Calculated properties

GGA-PBEsol gives WCo2Al [P4/mmm] (remark: doubtful: it includes the strain energy of another functional's geometry) a formation energy of -0.15 eV per atom.
GGA-PBEsol predicts that Sn2GeSiO8 [Cmmm] has a formation energy of -1.95 eV per atom.
TPSS gives TaNbMo2As4 [P-1] (superlattice period 2 + 2) (remark: doubtful: it includes the strain energy of another functional's geometry) a formation energy of -0.39 eV per atom.
PET-OMat-S+D3(BJ) (machine-learned potential) gives CdMgZn2Se2S2 [P3m1] (superlattice period 2 + 2) a formation energy of -0.84 eV per atom.
optB88-vdW predicts that a sheet of WSeTe has a formation energy of -0.18 eV per atom.
r²SCAN gives RbSnBr3 [Pm-3m] (remark: doubtful: it includes the strain energy of another functional's geometry) a formation energy of -1.41 eV per atom.
GGA-PBE predicts that TiNbSi2 [Immm] has a formation energy of -0.46 eV per atom.
GGA-PBEsol predicts that MnFeCoNi [Pmmn] (1 + 1 superlattice) (remark: doubtful: it includes the strain energy of another functional's geometry) has a formation energy of 0.10 eV per atom.
SevenNet-0 (machine-learned potential) gives Sc2AlGaN4 [P2/m] (superlattice period 2 + 2) a formation energy of -1.26 eV per atom.
PET-OMat-S (machine-learned potential) predicts that SnPbGe2P2As2 [Cm] (superlattice period 1 + 1) has a formation energy of 0.08 eV per atom.
MACE-MPA-0 (machine-learned potential) gives an isolated sheet of HfSeTe (remark: doubtful: it includes the strain energy of another functional's geometry) a formation energy of -1.10 eV per atom.
GGA-PBE gives HfTiSiGe [Pm] a formation energy of -0.70 eV per atom.